Simulation summary

Crystal & Symmetry & Functional & Largest atomic magnetic moment [Bohr magnetons] & Spontaneous magnetization [T] & Energetic preference for ferromagnetism over the lowest-lying alternative ordering [meV per magnetic atom] \\
\hline
HfTaMoSe6 & P-1 & r2SCAN+rVV10 & 0.81 & 0.00 & -36 \\
F5Fe3O2 & Cc & r2SCAN+U & 3.99 & 0.00 & -180 \\